DFT results

compound, case, functional, "highest occupied level of the slab (before the step, relative to vacuum) [eV]", "lowest unoccupied level of the slab (before the step, relative to vacuum) [eV]", "highest occupied level of the slab (after the step, with any gaseous product gone, relative to vacuum) [eV]", "lowest unoccupied level of the slab (after the step, with any gaseous product gone, relative to vacuum) [eV]"
β-Si3N4(0001) with 6.0 NH2 and 6.0 NH per nm², "reaction N-H* + LaCp3 → N-La(C5H5)2* + CpH (first ligand exchange), 1.50 nm² cell", r2SCAN+rVV10, -4.24, -0.54, -5.07, -1.46